Calculated properties

At the r2SCAN-D4//ωB97X-D3(BJ) level, the gas-phase ligand-exchange reaction Pt(CH3)2(CO)2 + BH3 → PtH(CH3)(CO)2 + BH2CH3 (remark: not checked against measurements) shows a 298 K reaction enthalpy of -59.0 kJ/mol. According to RPBE//PBE0-D3(BJ), the gas-phase reaction CH3NHCCH → CH3NCCH + H (remark: not checked against measurements) has a ΔH_298K of reaction of 305.0 kJ/mol.